PBEsol (partly with r2SCAN force constants) + T-matrix and Boltzmann transport predicts that a strontium substitutional on carbon in 3C-SiC in F4̄3m (charge +4, no free-carrier scattering, 1e20 defects/cm³) (remark: the same calculation in r2SCAN missed its lab check on dopants that give free carriers; the defect's scattering is probably a little low; from a small supercell, whose images affect the defect strongly; rough, as an atom is too loosely held to be harmonic) has a lattice thermal conductivity at 300 K (free paths limited by boundaries to 20 nm) of 25.3 W/(m K), a lattice thermal conductivity at 300 K (free paths limited by boundaries to 100 nm) of 52.9 W/(m K) and a lattice thermal conductivity at 300 K (free paths limited by boundaries to 1000 nm) of 95.3 W/(m K).